formula, space group, system, method, remark, result
Sc4Co2PtZn, R-3m, -, r2SCAN with spin–orbit coupling, -, anisotropy constant K 0.21 MJ/m³; magnetic anisotropy energy (MAE) 0.089 meV per magnetic atom
CuCr2Se4, Fd-3m, "neutral Cr vacancy, Cr-rich", r2SCAN, -, formation energy without structural relaxation 4.19 eV
BaFe2Ga9, P6/mmm, -, r2SCAN with spin–orbit coupling, -, anisotropy constant K 0.52 MJ/m³; magnetic anisotropy energy (MAE) 0.35 meV per magnetic atom
monoclinic P3 Sr5, "C2/m, #12", -, r2SCAN+rVV10, -, calculated band gap Eg 0.21 eV
tetragonal B1 Cu2 In1 Se4, "I-4, #82", -, GW (G0W0 from r2SCAN), -, calculated band gap Eg 1.73 eV
orthorhombic As1 Mg1 P1 Sn1, "I2_12_12_1, #24", -, r2SCAN+rVV10, -, rms displacement u_rms of As along [100] at T = 298 K 0.103 Å; root mean square displacement (RMSD) of As along the crystallographic b axis at 298 K 0.103 Å; As c-axis RMS displacement at 298 K 0.103 Å; rms displacement u_rms of P along [100] at T = 298 K 0.102 Å; root mean square displacement (RMSD) of P along the crystallographic b axis at 298 K 0.099 Å; P c-axis RMS displacement at 298 K 0.104 Å
tetragonal Au1 La2 P4 Pd3, "P-4m2, #115", 197Au Mössbauer resonance, r2SCAN, -, Mössbauer quadrupole splitting of gold -0.04 mm/s; Vzz(Au) -0.41 ×10²¹ V/m²; asymmetry parameter η of the Au EFG tensor 0.00
BaO-terminated BaZrO3 (001)/Pb (111) interface, -, -, r2SCAN+rVV10, -, metal–substrate distance 3.02 Å
tetragonal Cr3 Si4, "I4/mmm, #139", -, r2SCAN, -, ħω of the lowest plasmon 21.87 eV; hyperbolic bandwidth 0.00 eV
cubic TiW (100) [bcc (100)]/monoclinic B4C (010), -, -, r2SCAN+rVV10, this method failed a lab check: work of separation, work per unit area to separate the interface into two free surfaces 5.05 J m⁻²
orthorhombic Au1 Ra1 Se3 Y1, "Cmcm, #63", -, r2SCAN+rVV10, -, magnitude of the Au quadrupole coupling constant 110 MHz; highest-frequency Au NQR line 60.1 MHz
SrIr4Bi12, Im-3, 193Ir Mössbauer spectrum, r2SCAN+rVV10, -, Mössbauer quadrupole splitting of iridium 0.12 mm/s
triclinic Cu1 O6 Y3, "P-1, #2", "copper antisite on the yttrium site (CuY), Wyckoff position 2i (0.39, 0.47, 0.73), chemical potentials set by the decomposition products", r2SCAN with HSE06 band edges, further charges may be stable, formation energy ΔEf with the Fermi level at the center of the bandgap 0.70 eV
monoclinic Bi1 Er1 K2 Se4, "P2/m, #10", -, HSE06, 4f levels left out, calculated Eg^SOC 1.95 eV; calculated SOC-corrected minimum direct gap 2.02 eV
cubic Cu3 Sb4 Sm3, "I-43d, #220", 300 K, r2SCAN, -, coherences' conductivity κC as a percentage of total lattice thermal conductivity 9
tetragonal Au1 Ir2 La5, "I4/mcm, #140", 193Ir Mössbauer resonance, r2SCAN, -, Mössbauer quadrupole splitting of iridium -1.81 mm/s; Vzz(Ir) -10.8 ×10²¹ V/m²; asymmetry parameter η of the Ir EFG tensor 0.75